Calculated properties

* Ca4H3F5 in Pm, #6: DFT (PBEsol) enthalpy of mixing ΔH_mix from the Pnma end members CaF2 and CaH2 23.66 meV/atom
* Ca2H3F in Pmc2_1, #26: DFT (PBEsol) enthalpy of mixing ΔH_mix from the Pnma end members CaF2 and CaH2 17.39 meV/atom